First-principles data

Formula & Symmetry & Case & Theory & Remark & Result \\
\hline
MgCdHF$_3$ & Cmcm & under 9 GPa pressure & PET-OMat-S (machine-learned potential) & - & atomic volume 11.7 Å^3/atom \\
SnMoS4 & P-6m2 & +1.5% biaxial strain in the (0001) plane & r²SCAN+rVV10 & without LO-TO splitting & ω$_{max}$(Γ) 418 cm⁻¹ \\
ZrMoSi & P-62m & at 3 GPa & PBEsol & - & unit cell dimension a 6.984 Å; c-axis length 3.451 Å; mass density 7.356 g/cm³; ⟨d$_{NN}$⟩ 2.607 Å \\
lanthanum orthotantalate & P2/c & -0.5% axial strain in the [001] direction & PBEsol & - & lowest Γ-point phonon frequency excluding acoustic modes (imaginary reported as negative) 102.7 cm⁻¹ \\